rhombohedral AgCuBr₆ (#148) by LDA (remark: without LO-TO splitting) -> highest optical phonon frequency at Γ 210 cm^-1